Si(100)-(2×1), with one H on each dimer atom, one impact of a neutral 25 eV He atom, incident along the normal, on a line that passes 1.92 Å from Si 1.2 Å below the top and 0.14 Å from Si 2.5 Å below the top, slab at 0 K, at the moment of the greatest force on the projectile by r²SCAN+rVV10 on r²SCAN geometries (remark: not checked against measurements; the pseudopotentials make the closest collision's repulsion too low; one trajectory, not a mean) -> P.E. w.r.t. the resting slab and a non-interacting projectile 21.84 eV
adsorbate-free W(110), one impact of a neutral 15 eV Ar atom, incident along the normal, aimed at a point 0.1 Å from the middle of the widest gap between the top atoms, on a line that passes 1.57 Å from W at the top and 1.73 Å from W at the top, slab at 0 K, at the moment of the greatest force on the projectile by PBEsol on r²SCAN geometries (remark: not checked against measurements; one trajectory, not a mean) -> P.E. w.r.t. the resting slab and a non-interacting projectile 11.15 eV